First-principles data

crystal; space group; system; theory; remark; result
SiO₂/Si(110) interface; -; "Si atom (bonded to 3 O at 1.63 to 1.64 Å and 1 Si at 2.55 Å; 1.4 Å from the defect's centre; 4.5 Å into the amorphous SiO2 from the interface) at an O vacancy (charge 0; 5.5 Å into the amorphous SiO2 from the interface) in a stack"; HSE06 ΔSCF; "atoms' shifts narrowly missed their lab check; one small model of the interface; the frozen core made Si's shifts 12% too large in test molecules; includes this model's interface dipole"; core-level Si 2p binding-energy shift (relative to the mean line inside the Si without the defect) 3.34 eV
ionizing electron–Ru(NH₃) collision yielding NH₃⁺ + Ru + 2e in the gas phase; -; -; ωB97M-V//ωB97X-D3(BJ); "not checked against measurements; a ground state's spin is unsure; an atom's spin-orbit lowering may be too small"; thermochemical threshold energy at 0 K 10.53 eV
O vacancy in amorphous In–Ga–O with a cation ratio In:Ga of 3:1; -; -; HISS; "a learned potential made the glass; not checked against measurements; some of its traps are shallow in r2SCAN, and may ionise in a larger cell"; standard deviation over samples of the transition level (+2/0, between each charge's most stable site) 0.16 eV
dissociative ionization of gas-phase MnI(CO)₅ by electron impact to give Mn(CO)₅⁺ + I + 2e⁻; -; -; PBE0-D3(BJ)//ωB97X-D3(BJ); not checked against measurements; thermochemical threshold energy at 0 K 9.82 eV
bixbyite In2O3; Ia-3; P on O's site, net spin 1 μB at charge +2 and 0 μB at charge +1; HSE06 + one-dimensional multiphonon theory; "it has rearranged away from the named sites; one charge is never the lowest (negative U); other routes probably dominate; such values missed their lab check badly, and real capture can be far faster"; "direct multiphonon capture cross-section at 300 K (electron capture at charge +2) 6.3e-15 cm²; direct multiphonon capture cross-section at 150 K (electron capture at charge +2) 1.2e-14 cm²; direct multiphonon capture cross-section at 450 K (electron capture at charge +2) 4.2e-15 cm²; direct multiphonon capture coefficient at 300 K (electron capture at charge +2) 1.6e-07 cm³/s; activation energy of the capture cross-section near 300 K (electron capture at charge +2) -0.03 eV"
gaseous RhClBr2; -; name: dibromochlororhodium; CCSD(T)//ωB97X-D3(BJ); "not checked against measurements; a ground state's spin is unsure; not a one-electron transition, so may not be a spectrum's first strong band"; anion vertical detachment energy 4.60 eV
the aqueous cleavage of the Si-Cl bond of Si(SiH3)3-Cl (a cluster model of silicon after a halogen's etch) by F⁻; -; 3 further explicit waters, etchant at 1 mol/L, associative path; r2SCAN-D4/SMD//B3LYP-D4; this method missed its lab check; "Gibbs energy of the reactant complex relative to the separated reactants (25 °C) 32.7 kJ/mol; Gibbs energy of the intermediate relative to the separated reactants (adduct, 25 °C) -14.7 kJ/mol; Gibbs energy of the product complex relative to the separated reactants (25 °C) -28.5 kJ/mol"
amorphous InGaZnO_x (In/Ga/Zn molar ratio 10/1/1); -; "O atom (neighbours In at 2.07 Å (which has 5 O), In at 2.19 Å (5 O), In at 2.29 Å (5 O), In at 2.43 Å (6 O); 3.05 Å from the defect) at an O vacancy holding one H (charge -1; as H on metal; the missing O was bonded to 4 In; nearest metals In at 1.7 Å, In at 1.9 Å, In at 2.2 Å, In at 3.1 Å and In at 3.7 Å)"; r²SCAN; "not checked against measurements; a learned potential made the glass; it may ionize in a larger cell; metals trap two of the electrons, and in HSE06 such forms are almost never as stable as charge +1; without the cell's charged background, about 0.2 eV higher per unit of positive charge; with the core hole its sign may differ"; "initial-state O 1s binding-energy shift (relative to its element's mean in the defect-free film) 0.31 eV; initial-state O 1s binding-energy shift (relative to the same atom without the defect) -0.42 eV"
In₂O₃ (Ia-3) doped on In sites at an atomic ratio Sc/(Sc + In) = 6.25% (1.9×10²¹ cm⁻³); -; neutral dopant in a periodic supercell, site coordinated by 6 O, undoped r2SCAN lattice parameters, site symmetry 2, without SOC; HSE06 on r2SCAN geometries; "this method missed its lab check; another form is close in energy, and other methods may prefer it"; computed change in the band gap on doping (between the host-like band edges) 0.187 eV
MgSiO₃ in non-crystalline form; -; reaction Si-O + NH3 → Si-NH2 + H-O of one molecule with one Si-O bond, average of 3 typical bonds; PBE0-D3(BJ) on r2SCAN+rVV10 geometries; "the same calculation in r2SCAN+rVV10 missed its lab check on reaction energies; a learned potential made the glass; the search is unsure in glasses with a metal; at some sites the attacked bond doesn't fully break; includes a settling of the glass itself; at some sites it includes a settling of the glass itself"; reaction energy (from the free gas and the empty glass, negative if favourable) 1.49 eV
Co; Fm-3m; Co migration by the vacancy mechanism, path: a nearest-neighbour hop; PBEsol; the same calculation in RPBE missed its lab check; "lowest principal value of the saddle's elastic dipole less the ground state's orientation average (positive if it expands the crystal) -1.6 eV; middle principal value of the saddle's elastic dipole less the ground state's orientation average (positive if it expands the crystal) 0.6 eV; highest principal value of the saddle's elastic dipole less the ground state's orientation average (positive if it expands the crystal) 7.4 eV"
beta-Ga2O3; C2/m; As on O's site, charge 0, spin 1/2, on the O site with 3 Ga at a mean 1.91 Å, about Cs symmetry; r2SCAN on HSE06 geometries; this charge is never the stable one; "net spin on all the As atoms 0.59 electrons; net spin on all the Ga atoms 0.10 electrons; net spin on all the O atoms 0.32 electrons"
the reaction Ti(N(CH3)2)* → Ti* + N(CH3)2* on Si-terminated TiSi(210) (axes b < c < a); -; -; rev-vdW-DF2; this method missed its lab check; activation barrier from the adsorbed reactant 1.15 eV
gas-phase reaction HMe-amd → CH3NCCH2 + CH3NH2; -; HMe-amd: N,N'-dimethylacetamidine; transition-state theory on r2SCAN-D4//PBE0-D3(BJ) with Lindemann falloff; the same calculation in ωB97M-V missed its lab check on main-group rates; log10 of the rate constant in s⁻¹ (300 °C, in 100 Pa of N2) -14.6
peroxide defect formed by hole self-trapping (charge state +2) in amorphous In-Ga-Zn-O (In:Ga:Zn = 1:2:1); -; charge +2, as a peroxide ion, with O bonded to Ga at 2.06 Å, In at 2.15 Å, Zn at 2.30 Å, and O bonded to Ga at 1.89 Å, In at 2.32 Å; r²SCAN; a learned potential made the glass; "O-O bond length 1.475 Å; highest harmonic wavenumber of the defect's atoms, with the host held 874 cm-1; mean Bader charge of that O -0.70 e"
Ta₂Si; I4/mcm, tetragonal; Ta monovacancy; RPBE; the same calculation in r2SCAN missed its lab check on diffusion in compounds; effective formation energy (stoichiometric crystal at 300 °C) 2.48 eV
Y_W in free-standing monolayer 2H-WS₂; -; -; rev-vdW-DF2; such values missed their lab check; "transition level above valence band (+1/0) -0.17 eV; transition level below conduction band (+1/0) 2.03 eV; transition level relative to the vacuum level (+1/0) -6.09 eV; transition level above valence band (0/-1) 0.67 eV; transition level below conduction band (0/-1) 1.19 eV; transition level relative to the vacuum level (0/-1) -5.26 eV"
amorphous InGaZnO_x (In/Ga/Zn molar ratio 3/1/1); -; O atom (bonded to 2 Ga and 1 Zn at 1.82 to 1.91 Å), pristine structure from quench run 3; r2SCAN with semicore states; "such values missed their lab check; a learned potential made the glass"; quadrupole coupling C_Q of ¹⁷O 4.57 MHz
O vacancy holding two H in amorphous In-Ga-Zn oxide (In:Ga:Zn = 3:2:1); -; Fermi level at the CB minimum, reservoirs ½O₂ and ½H₂; HISS; "a learned potential made the glass; not checked against measurements"; "standard deviation over sites of the formation energy (charge +2) 0.40 eV; standard deviation over sites of the formation energy (charge 0) 0.44 eV"
initially unpassivated copper (111) surface with chlorine adsorbed to an areal density of 4.6 atoms/nm²; -; reaction HCl(g) → Cl(surface) + 1/2 H2(g), in-plane supercell area: 0.66 nm2; r2SCAN+rVV10; this method missed its lab check; mean reaction energy (from zero up to this coverage) -1.37 eV
bulk crystalline LaF₃; P-3c1; etch reaction LaF3(s) + HCOOH(g) → LaF2(HCOO)(g) + HF(g); rev-vdW-DF2//r2SCAN+rVV10; only r2SCAN+rVV10 has a lab check's verdict; overall reaction energy per atom removed 3.80 eV
6-atom Mo cluster on the bare TiN(100) surface; -; lowest-energy isomer identified, without surface reaction; PBEsol; the same calculation in r2SCAN+rVV10 missed its lab check; "binding energy per atom against isolated adatoms (positive if bound) 2.38 eV; energy to detach one atom as an isolated adatom 2.97 eV; energy per atom relative to the bulk metal 1.85 eV; binding energy per atom against free atoms (positive if bound) 5.27 eV; energy to split into adsorbed clusters of 4 and 2 atoms 2.40 eV; energy to split into adsorbed clusters of 3 and 3 atoms 3.90 eV"
atomic O adsorbed on Si-terminated PtSi(011) (axes b < a < c); -; -; r2SCAN+rVV10//rev-vdW-DF2; "the same calculation in rev-vdW-DF2 missed its lab check; the surface itself rearranges"; formation energy (against H2O(g) and H2(g)) -0.51 eV
amorphous InGaZnO_x (In/Ga/Zn molar ratio 5/1/3); -; O atom (bonded to 2 In and 1 Zn at 1.98 to 2.11 Å), pristine structure from quench run 1; r²SCAN; "such values missed their lab check; a learned potential made the glass"; "quadrupole coupling C_Q of ¹⁷O 5.44 MHz; field-gradient asymmetry η 0.28"